Computed values

Calculations on a two-dimensional (2D) nanosheet of WPCl (under an in-plane biaxial strain of +1%) with rSCAN yield an energy relative to the unstrained cell of 2.258 meV/atom and a mean in-plane stress, positive in tension of 1.394 N/m.